Computed values

Within PET-MAD-S 1.6 (machine-learned potential), Pb2SSe in I4_1/amd is found to have a formation enthalpy of -0.69 eV/atom. S5Te2Zn7 in R3m was studied in DFT-LDA (remark: doubtful: it includes the strain energy of another functional's geometry), where its formation enthalpy equals -0.72 eV/atom. Within AM05, Ca3Hf2ZrN6 in C2/m (remark: doubtful: it includes the strain energy of another functional's geometry) is found to have a formation enthalpy of -1.61 eV/atom. Within DFT-LDA, V5Al in P4/mmm (remark: doubtful: it includes the strain energy of another functional's geometry) is found to have a formation enthalpy of -0.08 eV/atom. Al2TiV in P4/mmm was studied in r²SCAN, where its formation enthalpy equals -0.36 eV/atom. Within r²SCAN, Al2CaZn2 in P4/nmm is found to have a formation enthalpy of -0.30 eV/atom. NbMoAgAl5 in Pmm2 was studied in HSE (remark: doubtful: it includes the strain energy of another functional's geometry), where its formation enthalpy equals -0.31 eV/atom. NaAlSnTe4 in I-4 was studied in MS1, where its formation enthalpy equals -0.49 eV/atom. Al3Pd2Y in P6/mmm was studied in HSE (remark: doubtful: it includes the strain energy of another functional's geometry), where its formation enthalpy equals -1.01 eV/atom. Ag3K2RbSb2 in R-3m was studied in r2SCAN+D3(BJ)-ATM (remark: doubtful: it includes the strain energy of another functional's geometry), where its formation enthalpy equals -0.43 eV/atom. Within HSE, PtRh2Ti3 in P4/mmm (remark: doubtful: it includes the strain energy of another functional's geometry) is found to have a formation enthalpy of -0.92 eV/atom. Ga2Ni2Sn in P-3m1 was studied in DFT-LDA, where its formation enthalpy equals -0.32 eV/atom.